Calculated properties

r2SCAN meta-GGA gives an O atom (neighbours Ga at 1.85 Å (which has 5 O), In at 2.08 Å (4 O), In at 2.10 Å (6 O); 3.79 Å from the defect) at an O vacancy (charge 0; the missing O was bonded to 3 In and 1 Ga; nearest metals In at 1.9 Å, In at 2.0 Å, In at 2.5 Å, Ga at 2.5 Å and Ga at 2.9 Å) in amorphous InGaZnO4 (remark: such values missed their lab check; a learned potential made the glass; the sign means little, as η is near 1) a NQCC C_Q for ¹⁷O of 3.11 MHz and an asymmetry parameter of the nuclear quadrupole interaction of 0.87.
LAK on r²SCAN geometries predicts that an O atom (bonded to 2 Ga and 1 Zn at 1.87 to 2.04 Å) in In-Ga-Zn oxide (amorphous, 1:4:1 metal atomic ratio) (defect-free, quenched sample 2) (remark: such values missed their lab check; a learned potential made the glass) has a NQCC C_Q for ¹⁷O of 5.59 MHz.
r²SCAN with semicore states gives an O atom (bonded to 1 In, 2 Ga and 1 Zn at 1.89 to 2.45 Å) in amorphous In-Ga-Zn oxide (In:Ga:Zn = 4:2:3) (defect-free, quenched sample 2) (remark: such values missed their lab check; a learned potential made the glass; the sign means little, as η is near 1) a NQCC C_Q for ¹⁷O of -1.81 MHz.
r2SCAN meta-GGA gives an O atom (bonded to 4 In; 3.37 Å from the defect) at interstitial H (charge -1; as a hydroxyl; nearest metals In at 2.5 Å, In at 2.8 Å, In at 2.8 Å, Ga at 2.8 Å and Zn at 2.9 Å) in In-Ga-Zn oxide (amorphous, 10:1:1 metal atomic ratio) (remark: such values missed their lab check; a learned potential made the glass; it may ionize in a larger cell; metals trap two of the electrons, and in HSE06 such forms are almost never as stable as charge +1; includes a lasting rearrangement of the glass) a NQCC C_Q for ¹⁷O of 3.08 MHz and an asymmetry parameter of the nuclear quadrupole interaction of 0.64.